NbOBrI2 (C2)
functional: LDA
calculated max. energy gap near E_F: 1.049 eV
calculated E_gap (HOMO-LUMO): 1.049 eV

In3AsSb2 (Cmc21), (010) surface, 9.3 Å film
functional: r2SCAN
work function: 4.32 eV

BaGa3Si (I4mm), neutral Ga vacancy (5-fold site), 45-atom cell
functional: PBEsol
near-Fermi-level density of states (DOS, window half-width ≈ 0.4 eV): 0.286 states/eV per atom

PtCo2W (I-4m2), (100) face, 3.7 Å film
functional: HSE06
work function: 4.67 eV

RhIrLaSb2 (P4/nmm), neutral vacant antimony site (4-fold site), 30-atom cell
functional: HISS
near-Fermi-level density of states (DOS, window half-width ≈ 0.4 eV): 0.501 states/eV per atom

MnCuSrSe3 (Cmcm), (110) face, 11.2 Å film
functional: PBEsol
near-Fermi-level density of states (DOS, window half-width ≈ 0.2 eV): 0.320 states/eV per atom
spin polarisation near the Fermi level: 98.51 %
largest single-site spin moment (m_max): 3.973 μ_B

TiSnPtS6 (R3), sheet, 1 layer
functional: r²SCAN+D3(BJ)
energy of cleavage: 0.34 J m⁻²

BiIn2GaS6 (P21/m), (010) surface, 3.8 Å film
functional: HSE06
ionization potential (IP): 7.08 eV

NbZr2Te6 (C2/m)
functional: rVV10
lowest q = 0 optical phonon frequency ν_opt (minus sign if imaginary): 50.75 cm⁻¹

ZnCdN12 (P1)
functional: SOGGA
hole effective mass (harmonic mean over directions): 2.936 m_e

ZrO2, (110) film, about 7 Å thick
functional: HSE06@PBE
calculated band-gap energy: 5.21 eV

Pt8Mo (I4/mmm), (100) face, 8.3 Å film
functional: r2SCAN
near-Fermi-level density of states (DOS, window half-width ≈ 0.2 eV): 1.027 states/eV per atom

MoTa (P4/nmm), (100) face, 4.8 Å film
functional: r²SCAN+SOC
work function: 3.80 eV

Zn3Sr4Si (Pmm2), aluminum substituting for zinc (site 1 of 3), 1 in 12
functional: HSE06
substitution energy: -0.01 eV

GaSiO3 (P-31m), (11-20) face, 7.0 Å film
functional: HSEsol
calculated band-gap energy: 4.63 eV

Mo2WS4Te2 (Cm), 2D sheet, 2 layers
functional: HISS+SOC
calculated band-gap energy: 1.73 eV

NbTi2CN2 (I4/mmm), neutral native carbon interstitial, 30-atom cell
functional: HSE06
near-Fermi-level density of states (DOS, window half-width ≈ 0.4 eV): 0.270 states/eV per atom

OsInO4 (P21/c)
functional: SCAN
magnetic moment: 0.42 μB/atom

Sn2LaMg (I-42m), strontium substituting for lanthanum (12-fold site), 1 in 8
functional: HSE06
substitution energy: 1.07 eV

Sc2AlSi2 (P4/mbm)
functional: r2SCAN
near-Fermi-level density of states (DOS, window half-width ≈ 0.4 eV): 0.347 states/eV per atom
VRH shear modulus G: 79.55 GPa
isotropic Young's modulus in the Voigt–Reuss–Hill (VRH) scheme: 191.4 GPa
stiffness matrix element C11: 194.7 GPa
stiffness matrix element C12: 69.19 GPa
stiffness matrix element C13: 65.80 GPa

SnGa2I6 (R3)
functional: GLLB-SC
hole effective mass (harmonic mean over directions): 1.325 m_e

InCu4Pd (F-43m), magnesium substituting for indium, 1 in 4
functional: HSE06
near-Fermi-level density of states (DOS, window half-width ≈ 0.4 eV): 0.264 states/eV per atom

Ag2PO4 (Fddd)
functional: LDA
near-Fermi-level density of states (DOS, window half-width ≈ 0.4 eV): 0.339 states/eV per atom

Ir2CoPt (P4mm), Al substituting for Co, 1 in 8
functional: r2SCAN
near-Fermi-level density of states (DOS, window half-width ≈ 0.4 eV): 0.947 states/eV per atom
spin polarisation near the Fermi level: -11.17 %
total spin magnetic moment of the cell: 12.31 μ_B
largest single-site spin moment (m_max): 2.018 μ_B